Calculated properties

1. clean W(110), reaction MoO2Cl2 → MoCl* + O* + O* + Cl* (in which further bonds part too), 1.13 nm² supercell, gas pressure 10 Pa: transition-state theory on r2SCAN+rVV10 (remark: this method missed its lab check on sticking probabilities; a higher saddle may lie on the way; a lower path may exist; other bonds change too; the adsorbed molecule has a nearly broken bond; with estimated vibrations) log₁₀ of the net reaction rate per surface site (s⁻¹) at 150 °C, side reactions ignored 4.3, log₁₀ of the net reaction rate per surface site (s⁻¹) at 250 °C, side reactions ignored 4.2, log₁₀ of the net reaction rate per surface site (s⁻¹) at 350 °C, side reactions ignored 4.2, log₁₀ of the net reaction rate per surface site (s⁻¹) at 450 °C, side reactions ignored 4.1
2. a-Al2O3 slab with 7.2 surface OH per nm², reaction O-[C3H9Si]* + AlMe3 → O-AlMe2* + [C3H9Si]Me (AlMe3 = trimethylaluminium) at a full inhibitor layer of (dimethylamino)trimethylsilane (bound by SiMe3(NMe2) + H* → SiC3H9* + C2H7N; 2.7 per nm²), 1.11 nm² supercell, gas pressure 10 Pa: transition-state theory on ωB97M-V//r2SCAN+rVV10 (remark: not checked against measurements; one patch of a glass that a learned potential made; the slab has a lower form; with estimated vibrations) log₁₀ of the net reaction rate per surface site (s⁻¹) at 150 °C, side reactions ignored -8.2, log₁₀ of the net reaction rate per surface site (s⁻¹) at 250 °C, side reactions ignored -7.1, log₁₀ of the net reaction rate per surface site (s⁻¹) at 350 °C, side reactions ignored -6.3
3. amorphous MoO3 with 4.1 OH per nm² (a model of molybdenum's native oxide), reaction C3H9OSi* + H* → C3H10OSi at a full inhibitor layer of (dimethylamino)trimethylsilane (bound by SiMe3(NMe2) + H* → SiC3H9* + C2H7N; 2.7 per nm²), 1.46 nm² cell: transition-state theory on r2SCAN+rVV10 (remark: this method missed its lab check on layers' densities and losses; an approximate top, which may be no true saddle; one patch of a glass that a learned potential made; the loss may only thin the layer; with estimated vibrations) log₁₀ of the net reaction rate per surface site (s⁻¹) at 150 °C, side reactions ignored 0.0, log₁₀ of the net reaction rate per surface site (s⁻¹) at 250 °C, side reactions ignored 2.6, log₁₀ of the net reaction rate per surface site (s⁻¹) at 350 °C, side reactions ignored 4.3, log₁₀ of the net reaction rate per surface site (s⁻¹) at 450 °C, side reactions ignored 5.6
4. clean Ru(0001), reaction Ru(tmm)(CO)3 → C7H5O3Ru* + H* (by C-H scission; Ru(tmm)(CO)3 = tricarbonyl(trimethylenemethane)ruthenium) at a full inhibitor layer of thiophene (bound by thiophene → C4H4S*; 2.5 per nm²), less one molecule per cell,, 1.57 nm² supercell, gas pressure 10 Pa: transition-state theory on r2SCAN+rVV10 (remark: not checked against measurements; from a constrained structure, not a true saddle; the rate leaves out the wait in a deeper state, so may be far too fast; the top may be a constrained point on the way into the layer; with estimated vibrations) log₁₀ of the net reaction rate per surface site (s⁻¹) at 150 °C, side reactions ignored 4.2, log₁₀ of the net reaction rate per surface site (s⁻¹) at 250 °C, side reactions ignored 4.1, log₁₀ of the net reaction rate per surface site (s⁻¹) at 350 °C, side reactions ignored 3.8
5. clean Cu(111), reaction [C4H9O3P]H* + Hf(MeCp)2Me(OMe) → [C4H9O3P]Hf(MeCp)2(OMe)* + CH4 (Hf(MeCp)2Me(OMe) = methoxo(methyl)bis(methylcyclopentadienyl)hafnium) at a full inhibitor layer of butylphosphonic acid (bound by BuPO3H2 → PC4H10O3* + ½ H2; 5.4 per nm²), less one molecule per cell,, 1.48 nm² supercell, gas pressure 10 Pa: transition-state theory on optB88-vdW//r2SCAN+rVV10 (remark: not checked against measurements; the reference layer relaxed to a lower form; with estimated vibrations) log₁₀ of the net reaction rate per surface site (s⁻¹) at 150 °C, side reactions ignored -21.4, log₁₀ of the net reaction rate per surface site (s⁻¹) at 250 °C, side reactions ignored -18.0, log₁₀ of the net reaction rate per surface site (s⁻¹) at 350 °C, side reactions ignored -15.6
6. amorphous Si3N4 surface with 4.3 NH2 nm⁻² and 4.3 NH nm⁻², reaction N-H* + Hf(NMe2)4 → N-Hf(NMe2)3* + HNMe2 (Hf(NMe2)4 = tetrakis(dimethylamido)hafnium) at a full inhibitor layer of methanesulfonic acid (bound by MeSO3H + NH2* → CH3SO3* + NH3; 3.4 per nm²), less one molecule per cell,, 1.16 nm² supercell, gas pressure 10 Pa: transition-state theory on HSE06-D3(BJ)//r2SCAN+rVV10 (remark: not checked against measurements; its edge-sharing tetrahedra may be unusually reactive; one patch of a glass that a learned potential made; the slab has a lower form; with estimated vibrations) log₁₀ of the net reaction rate per surface site (s⁻¹) at 150 °C, side reactions ignored -12.0, log₁₀ of the net reaction rate per surface site (s⁻¹) at 250 °C, side reactions ignored -11.2, log₁₀ of the net reaction rate per surface site (s⁻¹) at 350 °C, side reactions ignored -10.6
7. a-HfO2 slab with 6.7 surface OH per nm², reaction O-H* + SiMe3(NHSiMe3) → O-SiMe3* + SiMe3(NH2) (SiMe3(NHSiMe3) = hexamethyldisilazane), 1.19 nm² supercell, gas pressure 10 Pa: transition-state theory on optB88-vdW//r2SCAN+rVV10 (remark: r2SCAN+rVV10 missed its lab check on sticking probabilities; a lower path may exist; one patch of a glass that a learned potential made) log₁₀ of the net reaction rate per surface site (s⁻¹) at 150 °C, side reactions ignored -1.3, log₁₀ of the net reaction rate per surface site (s⁻¹) at 250 °C, side reactions ignored -1.7, log₁₀ of the net reaction rate per surface site (s⁻¹) at 350 °C, side reactions ignored -2.0, log₁₀ of the net reaction rate per surface site (s⁻¹) at 450 °C, side reactions ignored -2.2
8. amorphous SiO2 with 4.1 OH per nm², reaction O-H* + CoCp2 → O-Co(C5H5)* + CpH (CoCp2 = bis(cyclopentadienyl)cobalt) at a full inhibitor layer of bis(dimethylamino)dimethylsilane (bound by SiMe2(NMe2)2 + H* → SiC4H12N* + C2H7N; 2.1 per nm²), less one molecule per cell,, 1.45 nm² cell, gas at 10 Pa: transition-state theory on HSE06-D3(BJ)//r2SCAN+rVV10 (remark: not checked against measurements; from a constrained structure, not a true saddle; one patch of a glass that a learned potential made; the reference layer relaxed to a lower form; the slab has a lower form; with estimated vibrations) log₁₀ of the net reaction rate per surface site (s⁻¹) at 150 °C, side reactions ignored -12.1, log₁₀ of the net reaction rate per surface site (s⁻¹) at 250 °C, side reactions ignored -10.0, log₁₀ of the net reaction rate per surface site (s⁻¹) at 350 °C, side reactions ignored -8.5
9. clean TiN(100) surface, reaction IiPr → C9H15N2* + H* (by C-H scission, with the H going to the surface's N; IiPr = 1,3-diisopropylimidazol-2-ylidene), 1.16 nm² supercell, gas pressure 10 Pa: transition-state theory on optB88-vdW//r2SCAN+rVV10 (remark: r2SCAN+rVV10 missed its lab check on sticking probabilities; crowded by its periodic images; the product can fall back, so it assumes a further step that takes 1 s; with estimated vibrations) log₁₀ of the net reaction rate per surface site (s⁻¹) at 150 °C, side reactions ignored -10.6, log₁₀ of the net reaction rate per surface site (s⁻¹) at 250 °C, side reactions ignored -8.8, log₁₀ of the net reaction rate per surface site (s⁻¹) at 350 °C, side reactions ignored -7.7, log₁₀ of the net reaction rate per surface site (s⁻¹) at 450 °C, side reactions ignored -8.3
10. amorphous WO3 surface bearing 4.1 OH groups per square nanometer, a model of the native oxide on W metal, reaction [C4H12NSi]H* + MoO2Cl2 → [C4H12NSi]MoO2Cl* + HCl at a full inhibitor layer of bis(dimethylamino)dimethylsilane (bound by SiMe2(NMe2)2 + 2 H* → SiC4H13N* + C2H7N; 2.0 per nm²), 1.46 nm² supercell, gas pressure 10 Pa: transition-state theory on ωB97M-V//r2SCAN+rVV10 (remark: not checked against measurements; a product has no bond to the surface, and might desorb; from a constrained structure, not a true saddle; one patch of a glass that a learned potential made; other bonds change too; the reference layer relaxed to a lower form; with estimated vibrations) log₁₀ of the net reaction rate per surface site (s⁻¹) at 250 °C, side reactions ignored -2.4, log₁₀ of the net reaction rate per surface site (s⁻¹) at 400 °C, side reactions ignored -2.0, log₁₀ of the net reaction rate per surface site (s⁻¹) at 550 °C, side reactions ignored -1.7
11. clean Co(0001), reaction Ru(tmm)(CO)3 → C7H5O3Ru* + H* (by C-H scission; Ru(tmm)(CO)3 = tricarbonyl(trimethylenemethane)ruthenium) at a full inhibitor layer of aniline (bound by aniline → C6H6N* + ½ H2; 2.0 per nm²), less one molecule per cell,, 1.47 nm² supercell, gas pressure 10 Pa: transition-state theory on optB88-vdW//r2SCAN+rVV10 (remark: not checked against measurements; from a constrained structure, not a true saddle; other bonds change too; the inhibitors move aside, over an unknown barrier; the top may be a constrained point on the way into the layer; with estimated vibrations) log₁₀ of the net reaction rate per surface site (s⁻¹) at 150 °C, side reactions ignored -2.5, log₁₀ of the net reaction rate per surface site (s⁻¹) at 250 °C, side reactions ignored -2.3, log₁₀ of the net reaction rate per surface site (s⁻¹) at 350 °C, side reactions ignored -2.2
12. amorphous InGaZnO4 with 6.9 OH per nm², reaction OH* + BuSH → SBu* + H2O (BuSH = butanethiol), 1.16 nm² cell, gas at 10 Pa: transition-state theory on r2SCAN+rVV10 (remark: this method missed its lab check on sticking probabilities; one patch of a glass that a learned potential made; the slab has a lower form) log₁₀ of the net reaction rate per surface site (s⁻¹) at 150 °C, side reactions ignored 4.4, log₁₀ of the net reaction rate per surface site (s⁻¹) at 250 °C, side reactions ignored 4.3, log₁₀ of the net reaction rate per surface site (s⁻¹) at 350 °C, side reactions ignored 4.0, log₁₀ of the net reaction rate per surface site (s⁻¹) at 450 °C, side reactions ignored 3.5